Simulation summary

HSE06 predicts that Ti₂Cd [No. 194] has a polycrystalline shear wave velocity of 2.728 km/s and a Debye characteristic temperature from elastic data of 343.4 K.
r²SCAN gives Cd₃HgS₃Se [No. 38] a polycrystalline shear wave velocity of 1.689 km/s and a Debye characteristic temperature from elastic data of 190.3 K.
PET-OMat-S (machine-learned potential) gives MgHg₂S₃ [No. 8] a polycrystalline shear wave velocity of 1.768 km/s and a Debye characteristic temperature from elastic data of 200.8 K.
Measurements on NbC (NaCl type, Fm-3m) find a Debye temperature of 761 K (calorimetric). r²SCAN predicts that NbC [P63/mmc] has a polycrystalline shear wave velocity of 4.575 km/s and a Debye characteristic temperature from elastic data of 677.4 K.